Simulation summary

rhombohedral ordered SnSe0.2Te0.8 in R-3m, #166 was studied in DFT-PBEsol, where its volume equals 30 Å^3/atom. Within PET-OMAD-S (machine-learned potential), orthorhombic HfS4Sn in Imma, #74 is found to have a volume of 23 Å^3/atom. Within MACE-MPA-0 (machine-learned potential), KLiNb2O6 in R3 is found to have a volume of 15 Å^3/atom. Within PBE+D3(BJ), monoclinic NbPtTe4 in P2/m, #10 is found to have a volume of 26 Å^3/atom.